First-principles data

* wurtzite ZnS (P63mc), P substituting for S, 1 in 18: LDA (remark: doubtful: it includes the strain energy of another functional's geometry) substitution energy 2.65 eV
* TiTaC2 (No. 166), tantalum-site tungsten (W_Ta), site fraction 1/8: PBEsol substitution energy 1.53 eV
* CsLaS2 (R-3m), Cl substituting for S, 1 in 14: LAK (remark: doubtful: it includes the strain energy of another functional's geometry) substitution energy 0.35 eV
* ScInAl2O6 (R3), W substituting for Sc, 1 in 4: vdW-DF-C09 (remark: doubtful: it includes the strain energy of another functional's geometry) substitution energy 7.56 eV
* Al3BAs4 (No. 156), arsenic-site oxygen (O_As) (site 4 of 4), site fraction 1/16: PBE+D3 (remark: doubtful: it includes the strain energy of another functional's geometry) substitution energy -1.92 eV
* ScNb3Re2 (No. 8), scandium-site zirconium (Zr_Sc), site fraction 1/6: rev-vdW-DF2 (remark: doubtful: it includes the strain energy of another functional's geometry) substitution energy -0.16 eV
* TiO (Pm-3m), F substituting for O, 1 in 12: SevenNet-l3i5 (machine-learned potential) substitution energy 0.10 eV
* ScCuSi (P31m), Ta substituting for Sc, 1 in 9: r2SCAN+D3(BJ)-ATM (remark: doubtful: it includes the strain energy of another functional's geometry) substitution energy 1.36 eV
* PdTe2 (Pa-3), Cl substituting for Te, 1 in 16: LDA (remark: doubtful: it includes the strain energy of another functional's geometry) substitution energy 0.00 eV
* ordered Sc0.5Al0.5N (No. 166), aluminum-site germanium (Ge_Al), site fraction 1/7: PBE substitution energy 3.81 eV
* Na2HPO4 (No. 4), oxygen-site fluorine (F_O) (site 4 of 4), site fraction 1/16: r2SCAN (remark: doubtful) substitution energy 3.16 eV
* ordered LiZnAs0.25P0.75 (No. 215), arsenic-site carbon (C_As), site fraction 1/4: PBE (remark: doubtful) substitution energy 3.10 eV
* ordered InTe0.25Se0.5S0.25 (No. 156), selenium-site bromine (Br_Se) (site 2 of 2), site fraction 1/8: PET-OMat-S+D3(BJ) (machine-learned potential) substitution energy 0.01 eV
* ZnSiO3 (R32), Al substituting for Si, 1 in 8: PBEsol+D3(BJ) (remark: doubtful: it includes the strain energy of another functional's geometry) substitution energy 0.69 eV
* ordered NbWS2.5Se1.5 (No. 156), selenium-site bismuth (Bi_Se) (site 2 of 3), site fraction 1/9: r2SCAN (remark: doubtful: it includes the strain energy of another functional's geometry) substitution energy 1.85 eV
* SrSi2 (No. 164), silicon-site antimony (Sb_Si), site fraction 1/18: PBE (remark: doubtful: it includes the strain energy of another functional's geometry) substitution energy 0.50 eV